Computed values

r2SCAN with HSE06 band edges gives Ti vacancy in Zr5Ti7O24 in Pc (site 2a at 0.35 0.08 0.75, in the growth that favours it most) a formation energy with Fermi level in mid gap of 3.60 eV.